First-principles data

Within ωB97M-V/SMD//B3LYP-D4, INT2 on the aqueous-phase pathway for Si–N bond breaking by H3PO4 in the Si(NHSiH3)(NH2)2-NH2 cluster model of silicon nitride (3 further explicit waters, etchant at 1 mol/L, associative path; at this point: adduct) is found to have a WBI of the Si–N bond to the leaving group of 0.46, a q_IAO(central Si) of 1.74 e, an IAO partial charge of the leaving nitrogen atom of -0.77 e and a Wiberg bond order (WBO) of the new silicon–oxygen bond of 0.69. the product complex of the vapor-phase ligand redistribution WF6 + Al(CH3)2Cl → WClF5 + Al(CH3)2F (singlet) was studied in r2SCAN-D4//ωB97X-D3(BJ) (remark: not checked against measurements), where its H − H(separated reactants) at 298 K equals -42.9 kJ/mol. Within HSE06 ΔSCF on r2SCAN+rVV10 geometries, a surface O atom (bonded to Si, and to Hf of the adsorbate; 0.3 Å below the adsorbate-free surface's top heavy atom) beside the adsorbed product of the step O-HfCl3* + HCOOH → O-HfCl2(O2CH)* + HCl (earlier: HfCl4 binds at O-H and loses Cl as HCl) on SiO2(101) (α-cristobalite, single SiOH: 4.9 nm⁻²) (coverage 0.61 per nm²) (remark: its lab check passed, but had no case like this; the product may have lower forms) is found to have an O 1s core ionization energy (relative to the vacuum level of the surface with no adsorbate, calibrated using one experimental peak) of 537.15 eV and a XPS chemical shift of O 1s from the substrate component of -0.80 eV. gaseous Al(AsH3) (name: (arsine)aluminium) was studied in ωB97X-D3(BJ), where its Al–As distance equals 2.696 Å. I in place of one N atom 4.3 Å below the TiN(100) surface was studied in rev-vdW-DF2 (remark: run without spin, though it may be magnetic), where its height of I relative to the top atomic plane of the clean surface equals -4.04 Å, its I off-centering distance equals 0.26 Å, its distance from the iodine atom to its nearest titanium neighbor equals 2.41 Å, its distance from the iodine atom to its nearest nitrogen neighbor equals 2.94 Å, its q_Bader(I) equals -0.49 e and its max. host atom displacement equals 0.61 Å. Within r2SCAN meta-GGA, an O atom (bonded to 1 In and 2 Ga; 3.21 Å from the defect) at an O vacancy (charge +2; the missing O was bonded to 2 In and 1 Ga; nearest metals In at 2.3 Å, Ga at 2.9 Å, In at 3.0 Å, Ga at 3.7 Å and Ga at 3.8 Å) in InGaZnO4 with an amorphous structure (remark: such values missed their lab check; a learned potential made the glass) is found to have a nuclear quadrupole coupling constant C_Q of ¹⁷O of 4.84 MHz and a quadrupolar asymmetry parameter ηQ of 0.59. An inhibitor layer of methoxytrimethylsilane (bound by SiMe3(OMe) + H* → SiC3H9* + CH4O) on amorphous HfO2 with 6.7 OH per nm² (1.19 nm² cell) was studied in rev-vdW-DF2//r2SCAN+rVV10 (remark: r2SCAN+rVV10 missed its lab check on layers' densities and losses; one patch of a glass that a learned potential made), where its differential adsorption reaction energy per molecule, 0 → 0.8 molecules/nm² (negative = exothermic) equals -0.37 eV, its differential adsorption reaction energy per molecule, 0.8 → 1.7 molecules/nm² (negative = exothermic) equals -0.40 eV, its differential adsorption reaction energy per molecule, 1.7 → 2.5 molecules/nm² (negative = exothermic) equals -0.12 eV and its differential adsorption reaction energy per molecule, 2.5 → 3.3 molecules/nm² (negative = exothermic) equals 0.20 eV. Within r2SCAN-D4//ωB97X-D3(BJ), electron ionization of gaseous PtI with loss of a neutral iodine atom to leave Pt⁺ + 2e⁻ (remark: not checked against measurements; includes a large, rough spin-orbit shift) is found to have a thermochemical threshold at 0 K of 11.79 eV. A free-standing [111] NW (diameter 0.64 nm) of RhSi (rhodium silicide) (#198) (20 atoms per repeat, as Rh10Si10, 300 K, current along the wire) was studied in RPBE on rescaled r2SCAN geometries (remark: not checked against measurements; gapped, so only thermal carriers conduct and the value is very unsure), where its ballistic conductance equals 0.333 G₀, its Sharvin conductance per unit area equals 0.0796 ×10¹⁵ S/m², its ballistic conductance per area normalized to the bulk value equals 0.758 and its σ/σ_bulk in the constant relaxation time approximation with τ = τ_bulk equals 0.389. An O atom (bonded to 3 In; 2.90 Å from the defect) at interstitial H (charge -1; as a hydroxyl; nearest metals In at 2.4 Å, In at 2.5 Å, In at 2.6 Å, In at 2.7 Å and In at 2.9 Å) in amorphous multicomponent oxide with In, Ga and Zn cations in a mole ratio of 10:1:1 was studied in HSE06 on r2SCAN geometries (remark: such values missed their lab check; a learned potential made the glass; the structure isn't a minimum in HSE06; it may ionize in a larger cell; metals trap two of the electrons, and in HSE06 such forms are almost never as stable as charge +1; includes a lasting rearrangement of the glass), where its nuclear quadrupole coupling constant C_Q of ¹⁷O equals 5.81 MHz. The O interstitial neighboring a Pt substitutional (O_{i}–Pt_{Si}) in diamond cubic silicon (charge -1, spin 1/2, about Cs symmetry, nucleus: O with 2 Si at 1.61 to 1.63 Å, part of the defect, 3.02 Å from the atom with the most spin) was studied in r2SCAN on HSE06 geometries (remark: sensitive to the k-mesh), where its ¹⁷O quadrupolar coupling constant CQ equals -5.06 MHz and its atomic spin population (Voronoi partitioning) equals 0.004 electrons. w-AlN:Sc with Sc at 41.7% of cation sites ((0001) film at +2% biaxial strain, one quasi-random Al28Sc20N48 cell, uniform polarization reversal through the layered hexagonal structure) was studied in HSE06 on r2SCAN+rVV10 geometries (remark: not checked against measurements), where its ferroelectric switching energy barrier equals 66.9 meV per formula unit. the reaction cyclo[C(CCH2)CCHCHCH]* → cyclo[CCCHCHCH]* + CH2C* on Si-terminated NiSi2(111) was studied in r2SCAN+rVV10//rev-vdW-DF2 (remark: not checked against measurements), where its reaction energy for separately adsorbed reactants and products equals 0.56 eV. The reaction Si-CH3 + HCl → Si-Cl + CH4 of one molecule with one Si-CH3 bond in hydrogenated amorphous SiCN with 39 atomic percent hydrogen (simulated as Si36N22C28H54) (mean over 3 typical bonds) was studied in PBE0-D3(BJ) on r2SCAN+rVV10 geometries (remark: the same calculation in r2SCAN+rVV10 missed its lab check on reaction energies; the glass is a bond-switching model; many such bonds gave no path), where its energy of reaction (referenced to the free gas and pristine glass, with the byproduct desorbed to the gas phase, negative when favorable) equals -1.24 eV. Within transition-state theory on HSE06-D3(BJ)//r2SCAN+rVV10, the reaction N-[C2H6ClSi]* + Hf(NMe2)4 → N-Hf(NMe2)3* + [C2H6ClSi]NMe2 (Hf(NMe2)4 = tetrakis(dimethylamido)hafnium) at a full inhibitor layer of dichlorodimethylsilane (bound by SiMe2Cl2 + H* → SiC2H6Cl* + HCl; 2.6 per nm²) on a-Si3N4 with an areal density of 4.3 per nm² for NH2 and 4.3 per nm² for NH (1.16 nm² cell, gas at 10 Pa) (remark: not checked against measurements; from a constrained structure, not a true saddle; its edge-sharing tetrahedra may be unusually reactive; one patch of a glass that a learned potential made; the slab has a lower form; with estimated vibrations) is found to have a base-10 logarithm of the unimolecular rate constant from the adsorbed state in s⁻¹ at 250 °C of -38.8. Al–amidinate cleavage in adsorbed [MeC(NMe)2]AlCl yielding surface-bound AlCl and MeC(NMe)2 fragments on Al/Sc-terminated Al3Sc(111) (Me-amd: N,N'-dimethylacetamidinate) was studied in optB88-vdW//rev-vdW-DF2 (remark: this method puts whole depositions too far uphill), where its reaction energy for separately adsorbed reactants and products equals 0.20 eV. atomic Na incorporated interstitially in silicon-rich a-SiN:H ([H] = 13 at.%) (Fermi level at mid-gap) was studied in PBEsol on r2SCAN geometries (remark: not checked against measurements; the glass is a bond-switching model), where its ground-state charge state equals 1 e. thermal ALD of CoSi2 on Si-terminated CoSi2(111) from Co(EtCp)2, then SiH3CH3 (doses: 10 Pa for 2 s then 100 Pa for 10 s, with 5 s purges) was studied in a mean-field microkinetic model on r2SCAN+rVV10//rev-vdW-DF2 (worse than guessing on published processes) (remark: this model missed its lab check; growth from the precursor alone may be false; the model has no sink for the precursor's carbon, so any that stays limits growth; no growth of CoSi2, with solid C favoured; that may be false, as this functional puts deposition too far uphill; not yet steady), where its net areal density of Co atoms added per cycle at 300 °C equals 0.00 atoms/nm² and its net areal density of Si atoms added per cycle at 300 °C equals 0.00 atoms/nm². hexagonal palladium silicide was studied in r2SCAN + Boltzmann transport with electron-phonon scattering (remark: this method missed its lab check; the phonons aren't converged), where its ρph along the a axis at 295 K equals 24.6 μΩ cm, its phonon-limited electrical resistivity along c at 295 K equals 18.2 μΩ cm, its resistivity due to phonon scattering at T = 295 K (1/σ_avg, with σ averaged over directions) equals 22.0 μΩ cm and its λ_mfp at 295 K, from ρλ/ρe-ph equals 8.55 nm. Cu(100) slab, initially bare, with Cl surface coverage of 7.9 atoms per square nanometre (1.01 nm² cell) was studied in r2SCAN+rVV10 (remark: from a provisional projection), where its arithmetic mean of the Cl-Cu ICOHP over added Cl atoms bonded to 4 Cu equals -1.00 eV and its mean chlorine–copper bond order (ICOBI) for added chlorine bound to 4 Cu equals 0.13. the decomposition of surface-bound MoOCl4 to surface-bound MoOCl3 and Cl on Mo(110) with 23.2 coadsorbed B atoms per nm² (1.12 nm² cell) was studied in optB88-vdW//rev-vdW-DF2 (remark: the same calculation in rev-vdW-DF2 missed its lab check on clean surfaces' barriers), where its reverse barrier referenced to the products adsorbed separately equals 1.93 eV and its transition-state level on the energy profile, with the gas-phase reactant as zero equals -1.91 eV. A surface Ir atom (bonded to 9 Ir, and to B of the adsorbate; 0.1 Å above the adsorbate-free surface's top heavy atom) beside intact adsorbed BCl3 on bare Ir(111) (coverage 0.98 per nm²) was studied in r2SCAN on r2SCAN+rVV10 geometries (remark: at best metastable, as a reacted form is lower), where its net Bader charge of the iridium atom in the ground state equals -0.19 e and its final-state partial charge on Ir from Bader analysis, including the charge of the core hole equals -0.36 e. Within binary-encounter-Bethe (BEB) theory on Hartree-Fock orbitals with an ωB97M-V threshold, gaseous SnFCl2 (name: dichlorofluorotin) is found to have a maximum total electron-impact ionization cross section of 9.95 Å². Within RPBE//rev-vdW-DF2, the decomposition of adsorbed SiCl2I2 to adsorbed SiCl2I and adsorbed I on silicon-terminated TiSi(210) (indexed with b < c < a) (remark: not checked against measurements; an adsorbate has partly split) is found to have a reaction energy for separately adsorbed reactants and products of -0.80 eV.